| formula | symmetry | system | method | remark | dissociative chemisorption energy of CO2 with fragments on neighbouring sites at the RPBE level [eV] |
|---|---|---|---|---|---|
| (010) orthorhombic Y2GaAs surface | Cmcm | - | RPBE | on the Y side of (010), C next to Y, O to Ga and Y | -1.82 |
| MnP-type PdSi | Pnma | (011) surface | RPBE | on (011), next to Si | -0.02 |
| (10-2) monoclinic FeCo6Zn3 surface | P2_1/m | - | RPBE | on (10−2), C next to Co, O to Co, Fe and Zn | -0.91 |